Simulation summary

Calculations on holmium orthoferrite (#62) with DFT-r2SCAN (remark: 4f moments left out) yield a magnetization M of 0.00 μB/atom. As measured, HoFeO3 (Pnma) has a saturation moment per atom of 0.0082 μB (orthoferrite, in a saturating field, weak ferromagnetic moment of canted antiferromagnet).
Calculations on ZnPdMg2 (#225) with DFT-PBEsol yield a magnetization M of 0.00 μB/atom.
Calculations on GaInO3 (#73) with DFT-r2SCAN yield a magnetization M of 0.00 μB/atom.
With r2SCAN+rVV10, we obtain for GaHf2SbPo2 (#115) a magnetization M of 0.00 μB/atom.
With r2SCAN+rVV10, we obtain for ordered K0.5Na0.5Bi (#123) a magnetization M of 0.00 μB/atom.
With r2SCAN+rVV10, we obtain for PtPbBi (Fmmm) a magnetization M of 0.00 μB/atom.
Calculations on ThScN2 (#166) with DFT-r2SCAN yield a magnetization M of 0.00 μB/atom.
Calculations on Rh3H8 (#221) with DFT-r2SCAN yield a magnetization M of 0.00 μB/atom.
With DFT-HSE06, we obtain for HfLi8O6 (#148) a magnetization M of 0.00 μB/atom.
With DFT-r2SCAN, we obtain for hafnium diantimonide (#129) a magnetization M of 0.00 μB/atom.
Calculations on Nb3TeBr7 (#156) with r2SCAN+rVV10 yield a magnetization M of 0.00 μB/atom.
With DFT-r2SCAN, we obtain for indium monosulfide (#160) a magnetization M of 0.00 μB/atom.